DFT results

compound  system  theory  remark  height of the +2/+1 charge-state transition level above the valence band maximum of monoclinic HfO2 [eV]
interstitial H near the monoclinic HfO2(001)/amorphous SiO2 interface  0.6 Å into the monoclinic HfO2 from interface 2, bonded to 1 O at charge +2, bonded to 1 Hf + 1 Si at charge -1  TASK  one site in one model; one charge is only metastable; its depth differs with its charge; the same calculation in HSE06 missed its lab check  -0.58